ordered Mg0.25Zn0.75Se (P-43m), interstitial Co atom (Co_i), an ordered alloy by DD-RSH-CAM → nearest-neighbour Co–Se distance, charge state +2 2.49 Å, nearest-neighbour Co–Zn distance, charge state +1 2.63 Å